Simulation summary

At the r2SCAN+rVV10 level, a (001) slab of YSb₃S₆ in P2₁/m shows a VBM depth below vacuum of 6.00 eV.
According to r²SCAN, a (011̄2) slab of hexagonal elpasolite Cs₂NaAlF₆ has a VBM depth below vacuum of 6.69 eV.
According to r²SCAN, a (010) slab of AgZn₂BO₄ in Pmn2₁ has a VBM depth below vacuum of 5.60 eV.
At the r²SCAN level, a (120) slab of beta-NaFeO2-type magnesium tin nitride shows a VBM depth below vacuum of 4.67 eV.
According to r²SCAN, a (0001) slab of K₄ZnP₂ in R3̄m has a VBM depth below vacuum of 2.49 eV.
At the r²SCAN level, the (10-1) surface of Bi3AuO6 in P2/m shows a VBM depth below vacuum of 5.25 eV.
At the r2SCAN+rVV10 level, a (011̄8) slab of MgCd₃(CO₃)₄ in R3̄ shows a VBM depth below vacuum of 6.56 eV.
According to r²SCAN, the (100) surface of Ce2Te3 in Pnma has a VBM depth below vacuum of 4.69 eV.